Calculated properties

AlGaP2 film of thickness 0.8 µm and doping density 1 × 10^16 cm^-3 | VASP (PBE) | breakdown voltage V_B: 40.6 V | E(α_p = 10⁴ cm⁻¹): 0.514 MV/cm
20 µm, 4×10¹⁵ cm⁻³ doped 2H-AlGaN2 drift layer | VASP (mBJ) | breakdown voltage V_B: 7990 V | critical breakdown field: 4.82 MV/cm | log10 tunneling leakage at breakdown: -8.96 A/cm² | v_drift of electrons at breakdown: 0.753 10⁷ cm/s
0.68 µm AlInP2 film with a doping density of 1 × 10^15 cm^-3 | diode avalanche simulation with ionisation coefficients from HSE06-matched PBE bands and PBE phonons | breakdown voltage V_B: 47.6 V
0.5 µm AlGaIn2As3P film with a doping density of 1 × 10^15 cm^-3 | VASP (mBJ) | breakdown voltage V_B: 24.4 V | log10 tunneling leakage at breakdown: -11.2 A/cm² | electron impact ionization threshold: 2.91 eV | v_drift of electrons at breakdown: 0.468 10⁷ cm/s
1.4 µm AlGaAs2 film with a doping density of 1 × 10^15 cm^-3 | VASP (PBE) | breakdown voltage V_B: 44.1 V | log10 tunneling leakage at breakdown: -9.78 A/cm² | electron impact ionization threshold: 2.54 eV
3.3-µm-thick 4H-BN layer with a doping concentration of 7 × 10¹⁵ cm⁻³ | Quantum ESPRESSO (PBE) | breakdown voltage V_B: 1740 V | field at which the electron impact ionization coefficient reaches 10⁴ cm⁻¹: 8.97 MV/cm | impact ionization (II) threshold for holes: 7.05 eV
0.92 µm GaAs film with a doping density of 1 × 10^15 cm^-3 | diode avalanche simulation with ionisation coefficients from HSE06-matched PBE bands and PBE phonons | breakdown voltage V_B: 28.6 V
1.5 µm AlGaAsP film with a doping density of 1 × 10^15 cm^-3 | VASP (PBE) | breakdown voltage V_B: 62.2 V | electron impact ionization threshold: 2.73 eV
0.65 µm Ga4As3Sb film with a doping density of 1 × 10^15 cm^-3 | VASP (mBJ) | breakdown voltage V_B: 20.0 V | log10 tunneling leakage at breakdown: -8.42 A/cm² | electron impact ionization threshold: 2.62 eV | v_drift of electrons at breakdown: 0.416 10⁷ cm/s
hexagonal (2H) GaN of thickness 8 µm and dopant concentration 3·10¹⁶ cm⁻³ | VASP (PBE) | breakdown voltage V_B: 428 V | log10 tunneling leakage at breakdown: -0.797 A/cm² | impact ionization (II) threshold for holes: 3.05 eV
lonsdaleite-structure carbon 4 microns thick with 1 × 10¹⁶ dopants per cm³ | VASP (mBJ) | breakdown voltage V_B: 1160 V | v_drift of electrons at breakdown: 1.45 10⁷ cm/s
0.5 µm of AlIn3As3P, doped to 1e15 cm⁻³ | diode avalanche simulation with ionisation coefficients from HSE06-matched PBE bands and PBE phonons | breakdown voltage V_B: 22.6 V